Computed values

We ran DFT-LDA on LiC (space group #71) (+1.6% biaxial strain in the (001) plane, other dimensions held) and found that its E_strain is 1.620 meV per atom and its mean in-plane stress σ_∥ (positive = tensile) is 2.213 GPa.

We ran PBE0@PBE on PtZrGe (space group #216) (+2% biaxial strain in the (111) plane, other dimensions held) and found that its computed minimum vertical band gap is 2.876 eV.

When Al2PSb (space group #115) (at 1 GPa) is calculated with GGA-PBEsol, the average volume per atom is 24.2 Å3/atom.

As measured, unstrained SrS (Fm-3m) has a zone-centre TO phonon of 185 cm⁻¹. We ran GGA-PBEsol on NaCl-type SrS (+1.2% uniaxial strain along [111]) (remark: without LO-TO splitting) and found that its top zone-centre optical mode is 184 cm⁻¹.

When InNaO2 (space group #166) (+2.4% biaxial strain in the (0001) plane) is calculated with PBEsol on HSE06 bands + spin-orbit coupling, the electron mobility averaged over all directions at 300 K is 177.9 cm² V⁻¹ s⁻¹, the μ_n (∥ strain plane, avg., 300 K) is 197.1 cm² V⁻¹ s⁻¹ and the electron mobility μ_⊥ (perpendicular to the strained plane, T = 300 K) is 139.4 cm² V⁻¹ s⁻¹.

We ran DFT-LDA on β-cristobalite SiO2 (space group #122) (at 8 GPa) and found that its reciprocal of the direction-averaged inverse hole effective mass is 4.565 m_e.

In the lab, ZnSe (zincblende, F-43m) at ambient pressure shows a band gap of 2.7 eV (298 K). We ran GGA-PBE on zinc-blende ZnSe (space group F-43m) (at 1 GPa) and found that its computed minimum vertical band gap is 1.207 eV.

We ran AM05 on MoNbCN (space group #156) and found that its electronic density of states near the Fermi level (within about 0.2 eV) is 0.293 states/eV per atom and its average band velocity magnitude at E_F is 3.436 10⁵ m/s.